* MgZr3N [Pm-3m]: MACE-MPA-0 (machine-learned potential) (remark: without LO-TO splitting) highest zone-center phonon frequency 405 cm⁻¹